DFT results

Calculations on V2TaNbS8 (C2/m) with optB88-vdW yield an average volume per atom of 18 A^3/atom.